{"compound": "reaction Ru(CH3)Cp(CO)2* + O* → Ru(CH3)Cp(CO)* + CO2* on Ru(0001)", "method": "rev-vdW-DF2", "remark": "a lower path, on which other bonds change too, may exist", "ruthenium-carbon distance in the activated complex (bond being broken) [Å]": 2.04, "r(C···O) of the newly forming bond in the transition structure [Å]": 1.70, "magnitude of the imaginary frequency at the transition state in the rigid-slab approximation [1/cm]": 424, "Q_ads^TS (Bader, net) [e]": -1.35, "ZPE correction to Ea,fwd [eV]": -0.02}
{"compound": "the reaction Ru(tmm)(CO)3* → Ru(CO)3* + tmm* on Ru/Si-terminated CsCl-type RuSi(110)", "system": "tmm: trimethylenemethane", "method": "rev-vdW-DF2", "remark": "the saddle is mainly another motion than the bond's breaking", "ruthenium-carbon distance in the activated complex (bond being broken) [Å]": 2.79, "magnitude of the imaginary frequency at the transition state in the rigid-slab approximation [1/cm]": 44, "Q_ads^TS (Bader, net) [e]": -0.88, "ZPE correction to Ea,fwd [eV]": -0.12}
{"compound": "loss of one CH3CH(CH2)CH3 ligand from Ru(CH3CH(CH2)CH3)Cl(CO)3* to form RuCl(CO)3* and CH3CH(CH2)CH3* on aluminum-terminated RuAl(100)", "method": "rev-vdW-DF2", "ruthenium-carbon distance in the activated complex (bond being broken) [Å]": 2.52, "magnitude of the imaginary frequency at the transition state in the rigid-slab approximation [1/cm]": 387, "Q_ads^TS (Bader, net) [e]": -1.92, "ZPE correction to Ea,fwd [eV]": -0.06}